α-cristobalite SiO2(101) with a single-silanol density of 4.9 nm⁻², band of the rock of CH3 bonded to N (mixed with the rock of CH3 bonded to C; the lower in wavenumber of 2 such; 2 modes per cell) at the reacting site before the step O-Hf(NEtMe)(OH)2* + H2O → O-Hf(OH)3* + HNEtMe (earlier: Hf(NEtMe)4 binds at O-H and loses NEtMe as HNEtMe, then H2O replaces the grafted group's NEtMe with OH, releasing HNEtMe (twice)), simulation cell of 1.6 nm² / rev-vdW-DF2 (remark: not checked against measurements) / infrared intensity (per cell, field normal to the surface) 4.1 km/mol